MnP-type cobalt arsenide, XPS As 3d signal, reference: arsenic, in space group 166 / r2SCAN / electron binding energy with the Fermi level taken as zero: 41.15 eV / ΔBE: -0.55 eV / initial-state contribution to the core-level shift: -0.33 eV / final-state contribution to the core-level shift: -0.22 eV
Sn3Ge (P-4m2), Ge 3d core level, reference: germanium, in space group 227 / r2SCAN / electron binding energy with the Fermi level taken as zero: 29.28 eV / ΔBE: -0.08 eV / initial-state contribution to the core-level shift: 0.14 eV / final-state contribution to the core-level shift: -0.22 eV